{"formula": "FePt4Ni4", "sg": "I4/mmm", "case": "neutral vacant Pt site, cell size N_atoms = 27", "xc": "r²SCAN", "mean radial shift ⟨Δr⟩ of the defect's first neighbours (negative if inward) [Å]": -0.040, "maximum atomic displacement in the host lattice [Å]": 0.082}
{"formula": "Cd3Zn3STe5", "sg": "P1", "case": "neutral Cd vacancy (site 1 of 3), 24-atom cell", "xc": "r²SCAN", "mean radial shift ⟨Δr⟩ of the defect's first neighbours (negative if inward) [Å]": -0.203, "maximum atomic displacement in the host lattice [Å]": 0.246}
{"formula": "CsCuZrSe3", "sg": "Cmcm", "case": "neutral vacant Zr site, cell size N_atoms = 36", "xc": "r²SCAN", "mean radial shift ⟨Δr⟩ of the defect's first neighbours (negative if inward) [Å]": 0.104, "maximum atomic displacement in the host lattice [Å]": 0.199}
{"formula": "NaH3O2", "sg": "Pbca", "case": "neutral O vacancy (3-fold site), 48-atom cell", "xc": "rVV10", "mean radial shift ⟨Δr⟩ of the defect's first neighbours (negative if inward) [Å]": -0.606, "maximum atomic displacement in the host lattice [Å]": 0.696}
{"formula": "Sr3Al11", "sg": "Immm", "case": "neutral vacant Al site (6-fold site), cell size N_atoms = 42", "xc": "r²SCAN", "mean radial shift ⟨Δr⟩ of the defect's first neighbours (negative if inward) [Å]": 0.100, "maximum atomic displacement in the host lattice [Å]": 0.394}
{"formula": "La2Pt3InGa4", "sg": "P-4m2", "case": "neutral Ga-on-La antisite, cell size N_atoms = 30", "xc": "r²SCAN", "mean radial shift ⟨Δr⟩ of the defect's first neighbours (negative if inward) [Å]": 0.002, "maximum atomic displacement in the host lattice [Å]": 0.093}
{"formula": "Na2TiF6", "sg": "P-31m", "case": "neutral Ti-on-Na antisite, cell size N_atoms = 27", "xc": "r²SCAN", "remark": "doubtful", "mean radial shift ⟨Δr⟩ of the defect's first neighbours (negative if inward) [Å]": -0.275}
{"formula": "Sc2HfRu3", "sg": "P-3m1", "case": "neutral vacant Ru site (next to 3 Hf and 5 Sc), cell size N_atoms = 36", "xc": "r²SCAN", "mean radial shift ⟨Δr⟩ of the defect's first neighbours (negative if inward) [Å]": 0.002, "maximum atomic displacement in the host lattice [Å]": 0.037}
{"formula": "Cd4STe3", "sg": "P-4m2", "case": "neutral Cd vacancy (next to 2 S and 2 Te), 32-atom cell", "xc": "r²SCAN", "mean radial shift ⟨Δr⟩ of the defect's first neighbours (negative if inward) [Å]": -0.132, "maximum atomic displacement in the host lattice [Å]": 0.256}
{"formula": "Ca5Si2Bi", "sg": "Fmmm", "case": "neutral vacant Ca site (9-fold site), cell size N_atoms = 32", "xc": "r²SCAN", "mean radial shift ⟨Δr⟩ of the defect's first neighbours (negative if inward) [Å]": -0.053, "maximum atomic displacement in the host lattice [Å]": 0.373}
{"formula": "Pb3SnTe4", "sg": "Cmmm", "case": "neutral Te vacancy (next to 5 Pb and 1 Sn), 32-atom cell", "xc": "r²SCAN", "mean radial shift ⟨Δr⟩ of the defect's first neighbours (negative if inward) [Å]": -0.140, "maximum atomic displacement in the host lattice [Å]": 0.479}
{"formula": "NpPd5Al2", "sg": "Fmmm", "case": "neutral vacant Pd site (12-fold site), cell size N_atoms = 32", "xc": "PBEsol", "mean radial shift ⟨Δr⟩ of the defect's first neighbours (negative if inward) [Å]": -0.012, "maximum atomic displacement in the host lattice [Å]": 0.050}